crystal; symmetry; functional; result
Ca3MgAg8; R3m; r²SCAN; volume per atom 21.3 Å3/atom
C5H6N6; P2/c; r2SCAN+rVV10; energy separation ΔE to the next valence band 0.00 eV
YIrIn5; P4/mmm; r²SCAN; "V_zz(Y) -0.38 ×10²¹ V/m²; η_Q(Y) 0.00"
MgPd4PtSb; P4/mmm; r²SCAN; resistivity–mean free path product along the worst axis 20.7 ×10⁻¹⁶ Ω m²